crystal, system, theory, remark, ΔGPC relative to isolated reactants (T = 25 °C) [kJ mol⁻¹]
wet-etch step in which acid hydrolysis with H3O⁺(aq) breaks the B-O bond of B(OH)F-OSi(OH)3 (model cluster for borosilicate glass), "associative attack at 1 molar etchant, with 3 more water molecules included explicitly", ωB97M-V/C-PCM//B3LYP-D4, "this method missed its lab check; probably too high, as the hydronium must stay beside the bond", 43.5
Si–O bond cleavage in Si(OH)F2-OSiH3 (a cluster model of SiO2) by HF together with H3O⁺ in aqueous solution, "3 additional explicit water molecules, 1 M preassociated etchant, associative pathway", r2SCAN-D4/SMD//B3LYP-D4, this method missed its lab check, 27.4
the aqueous cleavage of the Si-N bond of SiCl(OH)2-NHSiH3 (a cluster model of nitride with leftover Cl) by acid hydrolysis with H3O⁺, "3 further explicit waters, etchant at 1 mol/L, associative path", ωB97M-V/C-PCM//B3LYP-D4, this method missed its lab check, -35.8
the aqueous cleavage of the Si-N bond of Si(OPO(OH)2)(OH)2-NHSiH3 (a cluster model of nitride in phosphoric acid) by acid hydrolysis with H3O⁺, "3 further explicit waters, etchant at 1 mol/L, associative path", PBE0-D3(BJ)/SMD//B3LYP-D4, this method missed its lab check, -56.6
scission of the Si-N bond of Si(NH2)2(OH)-NH2 (a Si3N4 model cluster) by OH⁻ in aqueous solution, "associative attack at 1 molar etchant, with 3 more water molecules included explicitly", ωB97M-V/SMD//B3LYP-D4, this method missed its lab check, -42.3
aqueous cleavage of the Si-O bond of Si(OH)2-O in the ring Si(OH)2O(Si(OH)2O)3 (a cluster model of SiO2) by HF, "associative attack at 1 molar etchant, with 3 more water molecules included explicitly", ωB97M-V/SMD//B3LYP-D4, this method missed its lab check, -7.0
the aqueous cleavage of the Si-N bond of Si(NH2)2-NH in the ring Si(NH2)2NH(SiH2NH)2 (a cluster model of silicon nitride) by F⁻, "3 further explicit waters, etchant at 1 mol/L, associative path", PBE0-D3(BJ)/SMD//B3LYP-D4, this method missed its lab check, 6.0
"aqueous cleavage of the Ge-Ge bond of Ge(OH)2-Ge on an edge of a ten-atom cage cut from germanium and capped with H, as on a (100) face (a cluster model of germanium) by HF", "associative attack at 1 molar etchant, with 3 more water molecules included explicitly", PBE0-D3(BJ)/SMD//B3LYP-D4, this method missed its lab check, 21.3
Si–N bond scission by aqueous HF/H3PO4 in the SiN_x model cluster Si(NH2)2(OH)-NHSiH3, "3 additional explicit water molecules, 1 M preassociated etchant, associative pathway", ωB97M-V/SMD//B3LYP-D4, this method missed its lab check, -118.8
the aqueous cleavage of the Si-N bond of SiF3-NH2 (a cluster model of silicon nitride) by acid hydrolysis with H3O⁺, "3 further explicit waters, etchant at 1 mol/L, associative path", ωB97M-V/SMD//B3LYP-D4, "this method missed its lab check; probably too high, as the hydronium must stay beside the bond", -56.2
aqueous cleavage of the Si-N bond of Si(NH2)2F-NHSiH3 (a cluster model of silicon nitride) by NH2OH (by its O), "associative attack at 1 molar etchant, with 3 more water molecules included explicitly", ωB97M-V/C-PCM//B3LYP-D4, this method missed its lab check, -20.0
the aqueous cleavage of the Al-O bond of Al(OH)F(H2O)-OAl(OH)2(H2O) (a cluster model of Al2O3) by H2O2 (keeping its O-O bond), "3 further explicit waters, etchant at 1 mol/L, a path on which the metal first binds the new group", ωB97M-V/C-PCM//B3LYP-D4, "this method missed its lab check; includes the metal's uptake of water; the metal may hold too few waters; forms with a further bridge, which can be much lower, were left out", 10.8
"silicon nitride Si-N scission by OH⁻ with N(CH3)4⁺ (aqueous, cluster model Si(NHSiH3)3-NH2)", "3 additional explicit water molecules, 1 M preassociated etchant, associative pathway", ωB97M-V/SMD//B3LYP-D4, this method missed its lab check, -59.7
Ti-O bond breaking by HF2⁻(aq) in TiO2 modeled as a Ti(OH)2F-OTi(OH)3 cluster, "with 3 extra explicit water molecules and 1 M etchant, route where the new group first attaches to the metal", PBE0-D3(BJ)/SMD//B3LYP-D4, "this method missed its lab check; includes the metal's uptake of water; the metal may hold too few waters; forms with a further bridge, which can be much lower, were left out", -40.5
aqueous cleavage of the Sc-N bond of Sc(OH)2(H2O)-NHSc(OH)2(H2O) (a cluster model of ScN) by H2O2 (keeping its O-O bond), "with 3 extra explicit water molecules and 1 M etchant, route where the new group first attaches to the metal", r2SCAN-D4/SMD//B3LYP-D4, "this method missed its lab check; includes the metal's uptake of water; the metal may hold too few waters; forms with a further bridge, which can be much lower, were left out", -125.2
HCl attack on a GaCl2(H2O)-SbH2 cluster representing GaSb with Ga–Sb bond rupture in aqueous medium, "route starting with metal binding of the new group, in 1 M pre-associated etchant with 3 extra explicit solvent waters", PBE0-D3(BJ)/SMD//B3LYP-D4, this method missed its lab check; includes the metal's uptake of water; the metal may hold too few waters, -7.4
the aqueous cleavage of the Ge-Ge bond of GeH2(OH)-GeH3 (a cluster model of germanium) by F⁻, "3 further explicit waters, etchant at 1 mol/L, associative path", ωB97M-V/SMD//B3LYP-D4, this method missed its lab check, 37.8
aqueous cleavage of the P-O bond of PO(OH)2-OSi(OH)3 (a cluster model of phosphosilicate glass) by HF with H3O⁺, "3 additional explicit water molecules, 1 M preassociated etchant, associative pathway", r2SCAN-D4/SMD//B3LYP-D4, this method missed its lab check, -6.2
the aqueous cleavage of the Si-Si bond of Si(OH)2F-SiH3 (a cluster model of silicon) by OH⁻, "3 further explicit waters, etchant at 1 mol/L, associative path", ωB97M-V/C-PCM//B3LYP-D4, this method missed its lab check, -136.8
Ge–N bond cleavage in Ge(OH)3-NH2 (a cluster model of an oxidized germanium nitride surface) by HF2⁻ in aqueous solution, "associative attack at 1 molar etchant, with 3 more water molecules included explicitly", PBE0-D3(BJ)/SMD//B3LYP-D4, this method missed its lab check, -14.6
H2PO4⁻-assisted hydrolysis of the Si–O bond in Si(OH)3-OSiH3 (SiO2 cluster model) in aqueous solution, "associative attack at 1 molar etchant, with 3 more water molecules included explicitly", ωB97M-V/C-PCM//B3LYP-D4, this method missed its lab check, 25.0
Si-O bond breaking by HF2⁻(aq) in SiO2 modeled as a Si(OH)F2-OSi(OH)3 cluster, "associative attack at 1 molar etchant, with 3 more water molecules included explicitly", ωB97M-V/C-PCM//B3LYP-D4, this method missed its lab check, -24.8
F⁻-mediated splitting of Ge(OH)3-OGeH3 (GeO2 model cluster) at its Ge–O bond under aqueous conditions, "associative attack at 1 molar etchant, with 3 more water molecules included explicitly", ωB97M-V/SMD//B3LYP-D4, this method missed its lab check, 23.9
H3PO4 attack on a Si(CH3)2(NH2)-NHSiH3 cluster representing SiCN with Si–N bond rupture in aqueous medium, "associative attack at 1 molar etchant, with 3 more water molecules included explicitly", ωB97M-V/SMD//B3LYP-D4, this method missed its lab check, -40.5
the aqueous cleavage of the Si-O bond of Si(OH)2F-OSi(OH)3 (a cluster model of SiO2) by water (helped by acetic acid), "3 further explicit waters, etchant at 1 mol/L, associative path", LC-ωPBE-D3(BJ)/SMD//B3LYP-D4, this method missed its lab check, 21.2
"Si-N bond breaking by H2O (aqueous, Si3N4 cluster model Si(NHSiH3)(NH2)2-NHSiH3)", "3 additional explicit water molecules, pure water, associative mechanism", ωB97M-V/C-PCM//B3LYP-D4, this method missed its lab check, -24.7
Si-Ge bond breaking by OH⁻(aq) in SiGe modeled as a Si(OH)3-GeH3 cluster, "associative attack at 1 molar etchant, with 3 more water molecules included explicitly", PBE0-D3(BJ)/SMD//B3LYP-D4, this method missed its lab check, -89.9
the aqueous cleavage of the Si-N bond of Si(NHSiH3)(OSiH3)(OH)-NHSiH3 (a cluster model of silicon oxynitride) by acid hydrolysis with H3O⁺, "3 further explicit waters, etchant at 1 mol/L, associative path", ωB97M-V/C-PCM//B3LYP-D4, this method missed its lab check, -32.7
Si–O bond-breaking reaction between H3PO4 and the borosilicate glass model anion Si(OH)3-OB(OH)3⁻ under aqueous conditions, "associative attack at 1 molar etchant, with 3 more water molecules included explicitly", LC-ωPBE-D3(BJ)/SMD//B3LYP-D4, this method missed its lab check, -5.8
water-induced Si–Si bond scission in the SiH2(OH)-Si(OH)3 cluster model of silicon in aqueous solution, "3 additional explicit water molecules, pure water, associative mechanism", r2SCAN-D4/SMD//B3LYP-D4, this method missed its lab check, -114.2
oxidative attack of H2O2 on the Ge–S bond of the GeH2(OH)–SGeH3 cluster model of GeS2 in water, "3 additional explicit water molecules, 1 M etchant, stepwise oxidation", ωB97M-V/C-PCM//B3LYP-D4, this method missed its lab check, -160.9
the aqueous cleavage of the Si-O bond of Si(OH)3-OSiH3 (a cluster model of SiO2) by water (helped by H3PO4), "3 further explicit waters, etchant at 1 mol/L, associative path", r2SCAN-D4/SMD//B3LYP-D4, this method missed its lab check, 14.0